At the RPBE on r2SCAN geometries level, Y on Ru's site at the coherent twin boundary on (10-11) in Ru (P63/mmc) (remark: not checked against measurements) shows a ΔE_seg (smaller-volume site in the fault plane, negative = segregation favored) of 0.330 eV and a ΔE_seg (most favorable site near the fault, negative = segregation favored) of -0.707 eV.

According to PBEsol on rescaled r2SCAN geometries (VASP), Ge-site Se substitution at the I3 (T2) fault lying in the (0001) plane of Ge (P6₃/mmc) (defect charge of 0) (remark: not checked against measurements) has a segregation energy at the site closest to the fault plane (negative = bound) of 0.094 eV and a ΔE_seg (most favorable site near the fault, negative = segregation favored) of 0.047 eV.